DFT results

- monoclinic ordered Al0.6Ga0.4P0.4As0.6 in Cm: SevenNet-0 (machine-learned potential) B_0 75 GPa
- hexagonal W2TiS6 in P-6m2: PET-OMat-S (machine-learned potential) (remark: doubtful: it includes the strain energy of another functional's geometry) heat of formation -0.92 eV per atom
- MoRuIrO6 in P3m1, -2.4% biaxial strain in the (0001) plane: MS1 calculated energy band gap 0.00 eV
- orthorhombic ordered Ba0.5Sr0.5ZrO3 in Pmm2: HSEsol calculated energy band gap 4.73 eV
- KGdTe4 in P4/nbm: r²SCANh total magnetic moment per atom 1.17 μB/atom
- tetragonal Pb4ZnS3Se2 in I4mm: PET-OMat-S (machine-learned potential) lowest optical phonon frequency at Γ (imaginary shown as negative) -110.5 cm^-1
- monoclinic C4H8N2OS in P2_1/c, 4 GPa: sX-LDA calculated minimum vertical band gap 3.539 eV
- hexagonal CaAl2Bi2 in P6_3/mmc, in the CaIn2Bi2 lattice: r2SCAN meta-GGA average nearest-neighbour interatomic distance 2.913 angstrom, mean Al-site bond distance (CN = 4) 2.843 angstrom
- tetragonal CoNi4 in I4/m, sheared by +3% between the [110] and [001] axes: PET-OMat-S (machine-learned potential) E_strained − E_unstrained 4.139 meV atom⁻¹, shearing stress 4.124 GPa
- cubic SrB6 in Pm-3m, -2.25% [110] uniaxial strain: DFT (PBEsol) (remark: without LO-TO splitting) ω_max(Γ) 1242 cm^-1
- C4H11NO2Se in Pmn21, on the lattice of C4H11NO2S: DFT-LDA calculated energy band gap 4.20 eV
- hexagonal GaBN2 in P-6m2, 3 GPa: r²SCAN+D4 cell volume per atom 11.6 Å³/atom
- monoclinic Ga2Al2N3P in Cm, +1% [001] uniaxial strain: r2SCAN meta-GGA maximum distance from N to its first-shell neighbors 2.158 angstrom, strain averaged over the two transverse directions -0.211 %
- trigonal AlGeTe3 in P-31m: evGW0@r²SCAN calculated energy band gap 1.72 eV
- monoclinic CrMn2I6 in C2/m, (001)-plane biaxial strain: +1%, cell clamped out of plane: BEEF-vdW largest atomic spin magnetic moment 4.426 μB, E_strained − E_unstrained 1.075 meV atom⁻¹, mean in-plane stress σ_∥ (positive = tensile) 0.495 GPa
- hexagonal SeS2 in P6_3/mmc: rev-vdW-DF2 density of states within about 0.2 eV of the Fermi energy 0.195 states/eV per atom, ΔE relative to R-3m 266.6 meV atom⁻¹
- orthorhombic Lu2Cu2SrPbS6 in Amm2, +1.5% [100] uniaxial strain: r2SCAN meta-GGA calculated minimum vertical band gap 1.895 eV
- triclinic KPH in P1, +3% [100] uniaxial strain, lateral dimensions fixed: HSE06 hybrid DFT calculated minimum vertical band gap 2.924 eV
- hexagonal H4CoNBr3 in P6_3: PET-OMat-S (machine-learned potential) (remark: without LO-TO splitting) ω_max(Γ) 3328 cm^-1
- monoclinic BaCF in C2/m: EV93 calculated minimum vertical band gap 3.725 eV
- trigonal KIrS2 in P-3m1: Hartree-Fock+SOC cell volume per atom 21.8 Å³/atom
- rhombohedral ordered CdS0.8Se0.2 in R3m, +1% equibiaxial strain in (0001): DFT (PBEsol) electron effective mass 0.09 mₑ
- triclinic C18H4F4N4S4 in P-1: HSE06+D3 calculated minimum vertical band gap 2.307 eV, directional harmonic mean hole mass ⟨1/m_h*⟩⁻¹ 2.930 mₑ
- trigonal In2ZrCl6 in P-3m1: SCAN+rVV10 directional harmonic mean hole mass ⟨1/m_h*⟩⁻¹ 0.922 mₑ